DFT results

Calculations on Ta₂Zr₂VN₅ (P6̄m2, hexagonal) with PET-OMat-S (machine-learned potential) yield a formation energy of -1.25 eV per atom.
With HSE06, we obtain for ordered Sn₀.₅Si₀.₁₂₅Ge₀.₃₇₅ (R3m, rhombohedral) a formation energy of 0.12 eV per atom.